First-principles data

According to SevenNet-l3i5 (machine-learned potential), Bi<sub>2</sub>CaCdNPSr<sub>4</sub> in No. 99 (remark: doubtful: the cell and its end members may not have kept one structure) has a ΔE<sub>mix</sub> vs. P4/mmm Sr<sub>4</sub>CaCdN<sub>2</sub>Bi<sub>2</sub> and P4/mmm Sr<sub>4</sub>CaCdP<sub>2</sub>Bi<sub>2</sub> of 8.414 meV atom⁻¹.